Computed values

BeZnS2 [No. 156] ([0001] axis strained uniaxially by -2%) was studied in LDA, where its effective mass of electrons equals 0.44 mₑ. Within PBE, rock-salt calcium selenide ([001] axis strained uniaxially by +0.75%) (remark: doubtful) is found to have an effective mass of electrons of 0.40 mₑ. Within LDA, ordered Sc0.5Al0.5N [No. 156] (remark: doubtful) is found to have an effective mass of electrons of 0.80 mₑ. NaTaN2 [No. 166] was studied in PBEsol, where its effective mass of electrons equals 0.59 mₑ. CdZn2S3 [I-4m2] was studied in revPBE, where its effective mass of electrons equals 0.17 mₑ. Within optB86b-vdW, zinc-blende Si0.5Ge0.5 (pressure: 1.5 GPa) is found to have an effective mass of electrons of 0.27 mₑ. Within r2SCAN, KYTe2 [No. 166] is found to have an effective mass of electrons of 0.47 mₑ. GaBP2 [No. 156] (under biaxial strain of +2.4% in the (0001) plane) was studied in PBEsol (remark: doubtful), where its effective mass of electrons equals 0.33 mₑ. Within PBEsol, hexagonal lanthanum oxysulfide (under biaxial strain of +0.8% in the (0001) plane) is found to have an effective mass of electrons of 0.92 mₑ. Within RPBE, ordered In0.5Al0.5Sb [No. 156] is found to have an effective mass of electrons of 0.06 mₑ. Within r2SCAN, ordered Ga0.5Al0.5N [No. 156] (under biaxial strain of +1% in the (11-20) plane) is found to have an effective mass of electrons of 0.24 mₑ. YGaN2 [No. 115] (ε_biax = +1.5% in the (110) plane, all other strains zero) was studied in PBEsol, where its effective mass of electrons equals 0.21 mₑ. Within PW91, T2-MgAl2C2 (pressure: 2 GPa) is found to have an effective mass of electrons of 0.36 mₑ. Within PBEsol, ordered Mg0.25Zn0.75Se [No. 215] is found to have an effective mass of electrons of 0.11 mₑ. GaBAs2 [No. 160] was studied in PBEsol (remark: doubtful: the gap is so narrow that the bands may be inverted), where its effective mass of electrons equals 0.33 mₑ. Experimentally, PbS (halite, Fm-3m) has an electron mass of 0.16 m_e (density-of-states). Within LDA, PbS [P63/mmc] is found to have an effective mass of electrons of 0.22 mₑ. Li6BiSb [P4/mmm] (1 + 1 superlattice) was studied in PBE, where its effective mass of electrons equals 0.34 mₑ. ZrSiC2 [No. 160] ([0001] axis strained uniaxially by +0.75%) was studied in PBEsol+SOC, where its effective mass of electrons equals 0.49 mₑ. rhombohedral aluminium fluoride was studied in PBEsol, where its effective mass of electrons equals 0.54 mₑ. Within PBEsol, LiSbTe2 [R-3m] is found to have an effective mass of electrons of 0.15 mₑ. Within LDA, TiSi2C3 [No. 156] (remark: doubtful) is found to have an effective mass of electrons of 0.94 mₑ. BaSrNBr [P2/m] was studied in GLLB-SC (remark: doubtful), where its effective mass of electrons equals 0.57 mₑ. Within PW91, ordered Mg0.5Zn0.5O [No. 123] (under biaxial strain of +1.2% in the (001) plane) is found to have an effective mass of electrons of 0.22 mₑ. Within PBE, CaCdC2O6 [No. 148] is found to have an effective mass of electrons of 0.85 mₑ.